DFT results

Calculations on a N_O center in O6Pb2TiZr (#160) (Wyckoff 9b, neighbors Zr ×1, Ti ×1, Pb ×1, avg. distance 2.19 Å) with r2SCAN yield a Bader charge of the N atom in charge state +5 of 0.35 e, a Bader charge of the N atom in charge state +4 of 0.03 e and a Bader charge of the N atom in charge state -1 of -1.57 e.
With rev-vdW-DF2//r2SCAN+rVV10, we obtain for the reaction O-H* + AlCl3 → O-AlCl2* + HCl at a full inhibitor layer of (dimethylamino)trimethylsilane (bound by SiMe3(NMe2) + H* → SiC3H9* + C2H7N; 2.8 per nm²) on amorphous SiO2 film surface with an areal OH density of 4.1/nm² (supercell area of 1.45 nm²) (remark: not checked against measurements; one patch of a glass that a learned potential made; the slab has a lower form) a transition-state level, with the zero of energy at the separated reactants of 0.62 eV, an ETS − EIS, with the adsorbed state as initial state (IS) of 1.33 eV, a transition-state destabilization by the inhibitor (positive if raised), inhibited minus uninhibited surface at their respective best sites of 1.60 eV and a reaction energy between isolated reactants and isolated products of -0.31 eV.
Calculations on NEt3 adsorbed on bare monoclinic WO3(001) (not dissociated, surface concentration 0.92E14 cm-2) with r2SCAN+rVV10 yield an Ead (negative values indicate attraction to the surface) of -0.87 eV.
With HSE06 ΔSCF on r2SCAN+rVV10 geometries, we obtain for a surface Hf atom (bonded to 6 O, and to O of the adsorbate; 3.0 Å below the adsorbate-free surface's top heavy atom) beside intact adsorbed BuOH on amorphous HfO2 with 6.7 OH per nm² (coverage 0.84 per nm²) (remark: its lab check passed, but had no case like this; one small patch, and a learned potential made the glass; less sure for a transition metal in a compound) a Hf 4f7/2 binding energy shift relative to the substrate peak of 0.46 eV.